When CaRhGa$_4$ in Pmma is calculated with DFT (r2SCAN), the bulk modulus is 84 GPa.